First-principles data

We ran r²SCAN on the Mg-O pair (Mg on Ru's site and interstitial O) in Ru [P63/mmc] (96-site supercell, 3.91 Å apart, sharing 1 host neighbour, O beside 4 Ru) and found that its shortest O-Ru interatomic distance is 1.88 Å.